First-principles data

At the rev-vdW-DF2 level, the band of the Hf-O stretch of O bonded to two Al and Hf (mixed with the Al-O stretch of O bonded to two Al and Hf; one mode per cell) at the reacting site after the step O-H* + HfBr4 → O-HfBr3* + HBr on hydroxylated α-Al2O3(0001), with 15.3 bridging OH per nm² (1.4 nm² cell) (remark: the product may have lower forms) shows an average interatomic distance in the bonds that stretch of 1.980 Å.

At the HSE level, aluminum-site silicon complexed with aluminum-site beryllium (Si(Al)–Be(Al)) in w-AlN (charge +1, spin 1/2, about Cs symmetry, nucleus: N with 4 Al at 1.89 to 1.90 Å, 2.89 Å from the atom with the most spin, mean of 2 alike) shows a ¹⁴N HFC principal value Aii (lowest in magnitude) of 1.00 MHz, a nitrogen-14 hyperfine interaction tensor eigenvalue with the middle absolute value of 1.04 MHz, a ¹⁴N HFC tensor principal value of greatest magnitude of 8.46 MHz and a core spin-polarisation contribution to the ¹⁴N Fermi contact term of -2.31 MHz.

At the GGA-PBEsol level, monolayer Ga2SSe2 in the α-In2Se3 structure with atomic sequence Se–Ga–S–Ga–Se from bottom to top (coherent switching, fixed cell) (remark: not checked against measurements) shows a barrier to ferroelectric switching of 71.47 meV per 5-atom cell.

According to PBEsol on HSE06 geometries, interstitial hydrogen complexed with hafnium-site aluminum (H(i)–Al(Hf)) in hafnium zirconium oxide HfZrO4 in Pc (polar orthorhombic phase, Hf and Zr in alternate (001) planes, charge -1, spin 1/2, about C1 symmetry, nucleus: Zr with 7 O at 2.06 to 2.48 Å, with the most spin) (remark: hardly checked against measurements for such a metal; this charge is never the stable one; much of the isotropic part may be the PAW potential's error; the isotropic part is numerically unsure by about 3 MHz; the orbital term is left out, and may be large; the isotropic part lacks core polarization) has a ⁹¹Zr isotropic hyperfine coupling constant of 39.6 MHz.

According to PBEsol ΔSCF on r²SCAN+rVV10 geometries, a Ru atom (in HO2Ru; bonded to H and 2 O, and to C of the surface) of reacted RuO4 (split into HORu (with H from the slab, on C) and 3 × O (on Si)) on CH3-terminated Si(111) (one CH3 per surface Si atom) (adsorption density 0.87 nm⁻²) (remark: its lab check passed, but had no case like this; its calibration, in a metal, may not carry over; other products may be lower; less sure, as electrons probably drifted into a level that the hole pulls down; less sure for a transition metal in a compound) has a Ru 3d5/2 BE (vs. E_vac of the adsorbate-free surface, one-point calibration to experiment) of 284.90 eV.

At the rev-vdW-DF2//r²SCAN+rVV10 level, a neutral N atom on Sb's site in clean GaSb(110) (1.58 nm² cell) (remark: r2SCAN+rVV10 missed its lab check) shows a segregation energy from the 6th layer to the outermost layer, negative when segregation is favoured of -0.47 eV, an energy change on moving the atom from the sixth layer to the second layer of -0.46 eV, an E(layer 3) − E(layer 6) of 0.06 eV and a ΔE(6→4), negative when favorable of -0.09 eV.

According to r²SCAN-D4//ωB97X-D3(BJ), gaseous TeCl(NiPr2) (name: chloro(diisopropylamido)tellurium) (remark: not checked against measurements; the ion is at best metastable) has an IP_ad of 7.34 eV.

According to r²SCAN on HSE06 geometries, silicon-site molybdenum (Mo(Si)) in 4H-SiC in P6_3mc (4H polytype, charge -1, spin 3/2, on the quasi-cubic site of Si, about Cs symmetry, nucleus: Si with 4 C at 1.83 to 1.89 Å, 3.12 Å from the atom with the most spin, mean of 2 alike) has an integrated spin magnetization in the atom's Voronoi volume of 0.036 electrons.